Computed values

| formula | symmetry | case | theory | remark | result |
|---|---|---|---|---|---|
| Mg2NiCu3 | R-3m | - | SevenNet-0 (machine-learned potential) | - | incompressibility 105 GPa |
| RbScO2 | I-42d | at 3 GPa | r²SCAN+D3(BJ) | - | relative enthalpy ΔH vs. the P63/mmc polymorph 127.6 meV per atom |
| NaAg3HfSe4 | P-43m | - | PET-OMAD-S (machine-learned potential) | - | ΔH_f -0.7 eV per atom |
| WMn2Pt | P4/mmm | uniaxially strained by -0.8% along [110] | WC | - | electronic DOS in a window of about ±0.2 eV centered on the Fermi energy 0.766 states/eV per atom; average electron speed at the Fermi level 3.892 10⁵ m/s; spin polarization near E_F -34.21 %; maximum spin magnetic moment on a single atom 1.226 μB |
| GaAl2B2N5 | Cm | - | PET-MAD-S 1.6 (machine-learned potential) | without LO-TO splitting | maximum zone-center phonon frequency (no LO-TO splitting) 1015 cm^-1 |
| BiGeSbSe4 | R3m | - | r²SCAN+rVV10 | - | mass density 6.418 g cm⁻³; avg. NN distance r_NN 2.795 angstrom; cell parameter a 4.029 angstrom; lattice parameter c 39.72 angstrom; Bi-site bond length averaged over the 6 nearest neighbours 2.940 angstrom |
| MgCd3S3Se | P3m1 | +2.4% isotropic strain within the (0001) plane | DFT (PBEsol) | - | E_strain 7.796 meV per atom; mean biaxial stress (tension positive) 2.042 GPa |
| Ca2Au2AsP | P3m1 | - | DFT (PBEsol) | - | cell parameter a 4.314 angstrom; lattice parameter c 7.827 angstrom; mass density 7.636 g cm⁻³; avg. NN distance r_NN 2.705 angstrom; smallest first-neighbour distance of calcium 3.128 angstrom; first-shell Ca bond distance (max.) 3.221 angstrom |
| In2Ti2O7 | C2/m | - | DFT (PBEsol) | - | cell volume per atom 14 Å³/atom |
| AlBN2 | P-4m2 | +1.5% biaxial strain parallel to (110), zero out-of-plane strain | DFT (r2SCAN) | without LO-TO splitting | maximum zone-center phonon frequency (no LO-TO splitting) 927 cm^-1 |
| ScAu2Cd | Fm-3m | - | PET-OMat-S (machine-learned potential) | - | ΔH_f -0.6 eV per atom |
| MgCdSnS3 | P3m1 | +0.5% isotropic strain within the (11-20) plane | r²SCAN-L | - | cell volume per atom 21 Å³/atom |